First-principles data

1. amorphous HfO2 with 6.7 OH per nm², reaction Hf(NEtMe)4 → HfC12H32N4(H)* (in which the surface's O-H bond parts, with what it took from the surface in brackets; Hf(NEtMe)4 = tetrakis(ethylmethylamido)hafnium), 1.19 nm² cell, gas at 10 Pa: transition-state theory on rev-vdW-DF2//r²SCAN+rVV10 (remark: this method missed its lab check on sticking probabilities; crowded by its periodic images; includes a rearrangement of the surface; one patch of a glass that a learned potential made; with estimated vibrations) base-10 logarithm of the unimolecular rate constant from the adsorbed state in s⁻¹ at 250 °C 7.4
2. bare W(110), tetrakis(dimethylamido)hafnium adsorbed on a full inhibitor layer of butyltrihydroxysilane (bound by Si(nBu)(OH)3 → SiC4H11O3* + ½ H2; 5.4 per nm²), less one molecule per cell,, 1.48 nm² cell, gas at 10 Pa: transition-state theory on rev-vdW-DF2//r²SCAN+rVV10 (remark: not checked against measurements; the reference layer relaxed to a lower form; with estimated vibrations) log10 θeq of the intact molecule at 250 °C, neglecting reactions -10.9
3. bare TiN(100) slab, reaction [C4H9S]* + GaMe3 → Me* + [C4H9S]GaMe2 (GaMe3 = trimethylgallium) at a full inhibitor layer of butanethiol (bound by BuSH → C4H9S* + ½ H2; 5.6 per nm²), slab cell with a surface area of 1.78 nm²: optB88-vdW//r²SCAN+rVV10 (remark: not checked against measurements; in the adsorbed product the ligand only bridges to the surface; the reference layer relaxed to a lower form) reaction energy to the adsorbed products, relative to the separated reactants 1.23 eV
4. bare ruthenium(0001), reaction HfCp2Me2 → C12H15Hf* + H* (by C-H scission; HfCp2Me2 = bis(cyclopentadienyl)dimethylhafnium) at a full inhibitor layer of acetic acid (bound by AcOH → C2H3O2* + ½ H2; 7.6 per nm²), less one molecule per cell,, at a gas pressure of 10 Pa, in a 1.57 nm² simulation cell: transition-state theory on r²SCAN+rVV10 (remark: not checked against measurements; a higher saddle may lie on the way; from a constrained structure, not a true saddle; the inhibitors move aside, over an unknown barrier; with estimated vibrations) log10 of the first-order pre-exponential factor for reaction of the adsorbed species in s⁻¹ at 250 °C 10.6, base-10 logarithm of the unimolecular rate constant from the adsorbed state in s⁻¹ at 250 °C -12.5